DFT results

Compound	Symmetry	Case	Theory	Result
Ta3Ir4In2Sb3	P-43m	-	DFT-r2SCAN	high-frequency dielectric constant ε∞ (r2SCAN) 18.12
KPrSnTeSe2 (0001) surface	P3m1	-	r2SCAN+rVV10	surface energy 0.4 J/m^2
ordered Sn0.5Ge0.25Si0.25	I-42d	-	DFT-HSE06	lattice thermal conductivity κa at 300 K (Boltzmann transport, HSE06 hybrid functional) 62.94 W/m-K; lattice thermal conductivity along the b axis at 300 K from the Boltzmann transport equation with HSE06 62.94 W/m-K; BTE-predicted c-direction phonon thermal conductivity κph at 300 K in HSE06 59.80 W/m-K; phonon mean free path at 50% cumulative lattice thermal conductivity at 300 K (BTE, HSE06) 2159.4 nm; isotopically pure mean κL at 300 K (HSE06, BTE) 70.47 W/m-K; 4-phonon to total scattering rate ratio τ_4ph⁻¹/τ_tot⁻¹ for heat-carrying modes at 300 K (HSE06) 20 %
Lu2SnS5	Imm2	-	DFT-r2SCAN	modulus of rigidity (G) 27 GPa; E 68 GPa
AgAuInSb	P3m1	-	DFT-r2SCAN	incompressibility 74 GPa
VOs3B4	P-6m2	-	DFT-r2SCAN	ρ 13.52 g/cc; energy above the convex hull of competing phases 170 meV/atom; atomisation energy per atom 6.94 eV atom⁻¹; DOS at the Fermi level 0.36 per eV per atom
tetragonal arsenic(V) oxide	-	-	DFT-HSE06	calculated Eg (direct) 3.66 eV
TaSi2P4	R3m	-	r2SCAN+rVV10	modulus of rigidity (G) 38 GPa; E 92 GPa
CaSn4Te5	P4/mmm	-	r2SCAN+rVV10	net spin moment 0.0 μB per atom
InSbSe	Pm	-	r2SCAN+rVV10	modulus of rigidity (G) 11 GPa; E 28 GPa
Ag2Ga2TeS3	C2	-	AMSET without the carriers' screening of phonons (r2SCAN's bands fitted to HSE06's, with spin-orbit coupling)	AMSET electron drift mobility at T = 600 K 123 cm²/(V s); (S²σ)_max (n-type, T = 600 K, AMSET) 4.8 μW/(cm K²); n-type Seebeck coefficient S (10¹⁹ cm⁻³, 600 K, AMSET) -177 uV/K; maximum n-type thermoelectric figure of merit at 600 K for an assumed κL 0.24; AMSET electron mobility along the second-best axis at 600 K 120 cm²/(V s); inverse electron lifetime due to polar phonons in the impurity-free crystal at 600 K 70.8 per ps
YBiO4	P2/c	-	r2SCAN+rVV10	incompressibility 144 GPa
Sn3Ge4Si	P-43m	-	r2SCAN+rVV10	net spin moment 0.0 μB per atom
Pd3Au2Cd	P4/nmm	-	DFT-r2SCAN	calculated VBM–CBM gap 0.0 eV
ScNb3N3	Pm-3m	-	DFT-r2SCAN	incompressibility 272 GPa
Ge5Si	C2221	-	r2SCANh	formation energy per atom 0.2 eV atom⁻¹
LiTaN2	I-42d	-	DFT-r2SCAN	modulus of rigidity (G) 46 GPa; E 117 GPa
Tl4Si2Te5Se	C2	-	AMSET without the carriers' screening of phonons (r2SCAN's bands fitted to HSE06's, with spin-orbit coupling)	AMSET electron drift mobility at T = 600 K 20 cm²/(V s); (S²σ)_max (n-type, T = 600 K, AMSET) 8.2 μW/(cm K²); n-type Seebeck coefficient S (10¹⁹ cm⁻³, 600 K, AMSET) -357 uV/K; maximum n-type thermoelectric figure of merit at 600 K for an assumed κL 0.39; AMSET electron mobility along the second-best axis at 600 K 21 cm²/(V s); inverse electron lifetime due to polar phonons in the impurity-free crystal at 600 K 184.8 per ps
Y3N2S (01-13) surface	P-3m1	-	DFT-PBEsol	surface energy 1.2 J/m^2
PtHfO4	P2/m	-	DFT-HSE06	calculated VBM–CBM gap 3.2 eV
LiMgVO4	Imma	temperature: 300	Boltzmann equation in r2SCAN+U	average lattice thermal conductivity at 300 K (r2SCAN+U) 5.50 W/m-K; smallest principal value of the lattice thermal conductivity tensor at 300 K from the Boltzmann transport equation with r²SCAN+U 4.16 W/m-K; r2SCAN+U Boltzmann-transport phonon thermal conductivity anisotropy factor (highest/lowest direction) at T = 300 K 1.64; average phonon linewidth-to-frequency ratio at 300 K from the Boltzmann transport equation with r2SCAN+U 3.40 %; relative contribution of phonon coherences to the lattice thermal conductivity at 300 K (BTE, r2SCAN+U) 12.00 %
CH2O2F2·HF	P-1	-	r2SCAN0	net spin moment 0.0 μB per atom
Sr2Bi2ZnTi3O12	R3	-	a switching path (energies and Berry phases in r2SCAN)	intrinsic coercive electric field Ec 11.1 MV/cm
BaNiO3 (barium nickelate)	Pn-3	(111)-oriented surface, NSP calculation	DFT-r2SCAN	surface energy 0.7 J/m^2